DFT results

α-cristobalite SiO2(101) with 4.9 single silanols per nm², band of the Si-O stretch of OH bonded to Ru and Si (one mode per cell) at the reacting site after the step O-H* + Ru(EtCp)(dmpd) → O-Ru(dmpd)* + EtCpH (dmpd = 2,4-dimethylpentadienyl), 1.6 nm² cell
functional: r²SCAN+rVV10
remark: such values missed their lab check in r2SCAN+rVV10; the product may have lower forms
harmonic wavenumber: 868 cm-1
harmonic wavenumber with D in place of H: 870 cm-1